With r2SCAN+D4, we obtain for AlB2N2P (#156) a density of electronic states g(E) within roughly 0.2 eV on either side of the Fermi level of 0.118 states/eV per atom.
Calculations on MnTiSr2O6 (#123) with PBEsol (remark: not the ground state) yield a largest single-site spin moment (m_max) of 2.320 μB.
Calculations on InAlGe (P63/mmc) (at 6 GPa) with SevenNet-l3i5 (machine-learned potential) yield an average volume per atom of 19 Å³ per atom.
Calculations on an ultrathin sheet of AlCuTe2 (+1.5% uniaxial strain in its plane, at right angles to a shortest lattice vector) with PW91 yield an E_vac − E_CBM of 3.8 eV.
Calculations on GaTaO4 (P1) with TPSS yield an average electron effective mass of 0.83 m_e.
With PBE, we obtain for B2NP (#160) a direction-averaged hole mass mh (harmonic mean) of 0.303 m_e.
Calculations on Ga4TeSeS2 (Fmm2) with PET-OMAD-S (machine-learned potential) yield a heat of formation of -0.4 eV atom⁻¹.
Calculations on CuZn (#51) with PBE yield a lowest zone-center optical phonon frequency (negative if imaginary) of 57.81 cm-1.
With PBEsol, we obtain for ordered Sn0.5625Si0.4375 (#8) (+1.2% biaxial strain in the (001) plane) a lattice parameter a of 8.682 angstrom, a b of 8.654 angstrom, a lattice constant c of 11.96 angstrom, a crystallographic density Dx of 4.674 g/cm³, an average nearest-neighbor distance ⟨dNN⟩ of 2.575 angstrom and a shortest Si nearest-neighbour distance of 2.421 angstrom.
Calculations on an ultrathin sheet of GeBi2Te4 with WC yield an E_vac − E_CBM of 4.1 eV.
Calculations on ordered Zr0.5Ti0.5N (#187) with PET-OMat-S (machine-learned potential) yield an average volume per atom of 11 Å³ per atom.
Calculations on FeCo6Pt7 (P4/mmm) (at 10 GPa) with PET-OMat-S (machine-learned potential) yield an average volume per atom of 13 Å³ per atom.